Simulation summary

a collision-limit estimate on ωB97M-V//PBE0-D3(BJ) predicts that the gas-phase reaction NbO(NH2)3 → NbO(NH2)2 + NH2 (remark: not checked against measurements) has an upper bound on log10(k∞/s⁻¹) at 200 °C of -25.1, an upper bound on log10(k∞/s⁻¹) at 300 °C of -17.6 and an upper bound on log10(k∞/s⁻¹) at 400 °C of -12.4.

a collision-limit estimate on r2SCAN-D4//PBE0-D3(BJ) predicts that the gas-phase reaction Hf(iBu)Cl3 → HfCl3 + iBu (remark: not checked against measurements) has an upper bound on log10(k∞/s⁻¹) at 200 °C of -12.1, an upper bound on log10(k∞/s⁻¹) at 300 °C of -6.5 and an upper bound on log10(k∞/s⁻¹) at 400 °C of -2.6.

a collision-limit estimate on r2SCAN-D4//PBE0-D3(BJ) predicts that the gas-phase reaction ZnCl(OEt) → Zn(OEt) + Cl (remark: not checked against measurements) has an upper bound on log10(k∞/s⁻¹) at 200 °C of -31.0, an upper bound on log10(k∞/s⁻¹) at 300 °C of -22.7 and an upper bound on log10(k∞/s⁻¹) at 400 °C of -16.8.

a collision-limit estimate on CCSD(T)//PBE0-D3(BJ) predicts that the gas-phase reaction Se(NHtBu)2 → Se(NHtBu) + NHtBu (remark: not checked against measurements) has an upper bound on log10(k∞/s⁻¹) at 200 °C of -2.1, an upper bound on log10(k∞/s⁻¹) at 300 °C of 2.0 and an upper bound on log10(k∞/s⁻¹) at 400 °C of 4.8.

a collision-limit estimate on ωB97M-V//PBE0-D3(BJ) predicts that the gas-phase reaction SbH3 → SbH2 + H (remark: not checked against measurements) has an upper bound on log10(k∞/s⁻¹) at 200 °C of -13.6, an upper bound on log10(k∞/s⁻¹) at 300 °C of -8.3 and an upper bound on log10(k∞/s⁻¹) at 400 °C of -4.6.

a collision-limit estimate on ωB97M-V//PBE0-D3(BJ) predicts that the gas-phase reaction Se(iPr)2 → Se(iPr) + iPr (remark: not checked against measurements) has an upper bound on log10(k∞/s⁻¹) at 200 °C of -8.0, an upper bound on log10(k∞/s⁻¹) at 300 °C of -3.0 and an upper bound on log10(k∞/s⁻¹) at 400 °C of 0.5.

a collision-limit estimate on r2SCAN-D4//PBE0-D3(BJ) gives the gas-phase reaction Sb(NiPr2)3 → Sb(NiPr2)2 + NiPr2 (remark: not checked against measurements) an upper bound on log10(k∞/s⁻¹) at 200 °C of 3.3, an upper bound on log10(k∞/s⁻¹) at 300 °C of 6.4 and an upper bound on log10(k∞/s⁻¹) at 400 °C of 8.6.

a collision-limit estimate on r2SCAN-D4//PBE0-D3(BJ) gives the gas-phase reaction ZnMe(CF3) → ZnMe + CF3 (remark: not checked against measurements) an upper bound on log10(k∞/s⁻¹) at 200 °C of -13.8, an upper bound on log10(k∞/s⁻¹) at 300 °C of -8.2 and an upper bound on log10(k∞/s⁻¹) at 400 °C of -4.3.

a collision-limit estimate on CCSD(T)//PBE0-D3(BJ) gives the gas-phase reaction Co(MeCp)(C4H6) → Co(C4H6) + MeCp (C4H6: butadiene) (remark: not checked against measurements; a ground state's spin is unsure; a large T1 diagnostic) an upper bound on log10(k∞/s⁻¹) at 200 °C of -30.7, an upper bound on log10(k∞/s⁻¹) at 300 °C of -21.6 and an upper bound on log10(k∞/s⁻¹) at 400 °C of -15.2.

a collision-limit estimate on ωB97M-V//PBE0-D3(BJ) predicts that the gas-phase reaction Hf(OiPr)4 → Hf(OiPr)3 + OiPr (remark: not checked against measurements) has an upper bound on log10(k∞/s⁻¹) at 200 °C of -34.4, an upper bound on log10(k∞/s⁻¹) at 300 °C of -24.7 and an upper bound on log10(k∞/s⁻¹) at 400 °C of -18.0.

a collision-limit estimate on r2SCAN-D4//PBE0-D3(BJ) gives the gas-phase reaction ZnMe(OEt) → ZnMe + OEt (remark: not checked against measurements) an upper bound on log10(k∞/s⁻¹) at 200 °C of -19.9, an upper bound on log10(k∞/s⁻¹) at 300 °C of -13.2 and an upper bound on log10(k∞/s⁻¹) at 400 °C of -8.5.

a collision-limit estimate on PBE0-D3(BJ) predicts that the gas-phase reaction Pd(PMe3)4 → Pd(PMe3)3 + PMe3 (remark: not checked against measurements) has an upper bound on log10(k∞/s⁻¹) at 200 °C of 10.8 and an upper bound on log10(k∞/s⁻¹) at 300 °C of 12.6.

a collision-limit estimate on CCSD(T)//PBE0-D3(BJ) predicts that the gas-phase reaction PtI2 → PtI + I (remark: not checked against measurements; spin-orbit coupling is treated only roughly; a large T1 diagnostic; the program warned about an electronic state) has an upper bound on log10(k∞/s⁻¹) at 200 °C of -7.5, an upper bound on log10(k∞/s⁻¹) at 300 °C of -3.2 and an upper bound on log10(k∞/s⁻¹) at 400 °C of -0.2.

a collision-limit estimate on r2SCAN-D4//PBE0-D3(BJ) predicts that the gas-phase reaction GaCl(NMe2)2 → GaCl(NMe2) + NMe2 (remark: not checked against measurements) has an upper bound on log10(k∞/s⁻¹) at 200 °C of -10.5, an upper bound on log10(k∞/s⁻¹) at 300 °C of -5.2 and an upper bound on log10(k∞/s⁻¹) at 400 °C of -1.5.

a collision-limit estimate on r2SCAN-D4//PBE0-D3(BJ) predicts that the gas-phase reaction Y(C5Me5)3 → Y(C5Me5)2 + C5Me5 (remark: not checked against measurements) has an upper bound on log10(k∞/s⁻¹) at 200 °C of 2.3, an upper bound on log10(k∞/s⁻¹) at 300 °C of 6.0 and an upper bound on log10(k∞/s⁻¹) at 400 °C of 8.6.

a collision-limit estimate on r2SCAN-D4//PBE0-D3(BJ) predicts that the gas-phase reaction Ti(NCO)(NMe2)3 → Ti(NMe2)3 + NCO (remark: not checked against measurements) has an upper bound on log10(k∞/s⁻¹) at 200 °C of -34.9, an upper bound on log10(k∞/s⁻¹) at 300 °C of -25.6 and an upper bound on log10(k∞/s⁻¹) at 400 °C of -19.0.

a collision-limit estimate on ωB97M-V//PBE0-D3(BJ) gives the gas-phase reaction ZnH(NEt2) → ZnH + NEt2 (remark: not checked against measurements; unsure, as CCSD(T) disagrees) an upper bound on log10(k∞/s⁻¹) at 200 °C of -14.5, an upper bound on log10(k∞/s⁻¹) at 300 °C of -8.8 and an upper bound on log10(k∞/s⁻¹) at 400 °C of -4.8.

a collision-limit estimate on PBE0-D3(BJ) gives the gas-phase reaction [GaI3]2 → 2 GaI3 (remark: not checked against measurements) an upper bound on log10(k∞/s⁻¹) at 200 °C of 9.7, an upper bound on log10(k∞/s⁻¹) at 300 °C of 11.4 and an upper bound on log10(k∞/s⁻¹) at 400 °C of 12.6.

a collision-limit estimate on PBE0-D3(BJ) predicts that the gas-phase reaction SbH2(OEt) → SbH2 + OEt (remark: not checked against measurements) has an upper bound on log10(k∞/s⁻¹) at 200 °C of -8.8, an upper bound on log10(k∞/s⁻¹) at 300 °C of -4.0 and an upper bound on log10(k∞/s⁻¹) at 400 °C of -0.6.

a collision-limit estimate on ωB97M-V//PBE0-D3(BJ) predicts that the gas-phase reaction Ti(NCO)(OMe)3 → Ti(OMe)3 + NCO (remark: not checked against measurements) has an upper bound on log10(k∞/s⁻¹) at 200 °C of -24.6, an upper bound on log10(k∞/s⁻¹) at 300 °C of -16.7 and an upper bound on log10(k∞/s⁻¹) at 400 °C of -11.2.

a collision-limit estimate on PBE0-D3(BJ) predicts that the gas-phase reaction Be(NH2)2 → Be(NH2) + NH2 (remark: not checked against measurements) has an upper bound on log10(k∞/s⁻¹) at 200 °C of -33.7, an upper bound on log10(k∞/s⁻¹) at 300 °C of -24.6 and an upper bound on log10(k∞/s⁻¹) at 400 °C of -18.3.

a collision-limit estimate on PBE0-D3(BJ) gives the gas-phase reaction GeMe3(CH2tBu) → GeMe3 + CH2tBu (remark: not checked against measurements) an upper bound on log10(k∞/s⁻¹) at 200 °C of -14.0, an upper bound on log10(k∞/s⁻¹) at 300 °C of -8.0 and an upper bound on log10(k∞/s⁻¹) at 400 °C of -3.8.

a collision-limit estimate on r2SCAN-D4//PBE0-D3(BJ) gives the gas-phase reaction TiF → Ti + F (remark: not checked against measurements; a ground state's spin is unsure) an upper bound on log10(k∞/s⁻¹) at 200 °C of -54.1, an upper bound on log10(k∞/s⁻¹) at 300 °C of -42.0 and an upper bound on log10(k∞/s⁻¹) at 400 °C of -33.5.

a collision-limit estimate on ωB97M(2)//PBE0-D3(BJ) predicts that the gas-phase reaction LaCl → La + Cl (remark: not checked against measurements; a ground state's spin is unsure; spin-orbit coupling is treated only roughly) has an upper bound on log10(k∞/s⁻¹) at 200 °C of -40.0, an upper bound on log10(k∞/s⁻¹) at 300 °C of -30.5 and an upper bound on log10(k∞/s⁻¹) at 400 °C of -23.8.

a collision-limit estimate on CCSD(T)//PBE0-D3(BJ) predicts that the gas-phase reaction CuCp2 → CuCp + Cp (remark: not checked against measurements; a large T1 diagnostic) has an upper bound on log10(k∞/s⁻¹) at 200 °C of -4.8, an upper bound on log10(k∞/s⁻¹) at 300 °C of -0.7 and an upper bound on log10(k∞/s⁻¹) at 400 °C of 2.1.

a collision-limit estimate on ωB97M-V//PBE0-D3(BJ) gives the gas-phase reaction Ti(NMe2)3(hfac) → Ti(NMe2)3 + hfac (hfac: hexafluoroacetylacetonato) (remark: not checked against measurements) an upper bound on log10(k∞/s⁻¹) at 200 °C of -28.2, an upper bound on log10(k∞/s⁻¹) at 300 °C of -19.5 and an upper bound on log10(k∞/s⁻¹) at 400 °C of -13.4.

a collision-limit estimate on r2SCAN-D4//PBE0-D3(BJ) predicts that the gas-phase reaction Ag(hfac)(N2) → Ag(hfac) + N2 (hfac: hexafluoroacetylacetonato) (remark: not checked against measurements) has an upper bound on log10(k∞/s⁻¹) at 200 °C of 10.4, an upper bound on log10(k∞/s⁻¹) at 300 °C of 11.5 and an upper bound on log10(k∞/s⁻¹) at 400 °C of 12.2.

a collision-limit estimate on CCSD(T)//PBE0-D3(BJ) gives the gas-phase reaction Ag(acac) → Ag + acac (acac: acetylacetonato) (remark: not checked against measurements) an upper bound on log10(k∞/s⁻¹) at 200 °C of -8.7, an upper bound on log10(k∞/s⁻¹) at 300 °C of -4.2 and an upper bound on log10(k∞/s⁻¹) at 400 °C of -1.0.

a collision-limit estimate on ωB97M(2)//PBE0-D3(BJ) gives the gas-phase reaction TiI(OMe)3 → TiI(OMe)2 + OMe (remark: not checked against measurements) an upper bound on log10(k∞/s⁻¹) at 200 °C of -24.4, an upper bound on log10(k∞/s⁻¹) at 300 °C of -16.7 and an upper bound on log10(k∞/s⁻¹) at 400 °C of -11.3.

a collision-limit estimate on CCSD(T)//PBE0-D3(BJ) predicts that the gas-phase reaction SiMe3(OiPr) → SiMe2(OiPr) + Me (remark: not checked against measurements) has an upper bound on log10(k∞/s⁻¹) at 200 °C of -24.0, an upper bound on log10(k∞/s⁻¹) at 300 °C of -16.5 and an upper bound on log10(k∞/s⁻¹) at 400 °C of -11.3.

a collision-limit estimate on CCSD(T)//PBE0-D3(BJ) predicts that the gas-phase reaction As(NCO)3 → As(NCO)2 + NCO (remark: not checked against measurements) has an upper bound on log10(k∞/s⁻¹) at 200 °C of -16.2, an upper bound on log10(k∞/s⁻¹) at 300 °C of -10.1 and an upper bound on log10(k∞/s⁻¹) at 400 °C of -5.8.

a collision-limit estimate on r2SCAN-D4//PBE0-D3(BJ) gives the gas-phase reaction ZnMe2(PMe3) → ZnMe2 + PMe3 (remark: not checked against measurements; at the collision or kT/h limit) an upper bound on log10(k∞/s⁻¹) at 200 °C of 13.0.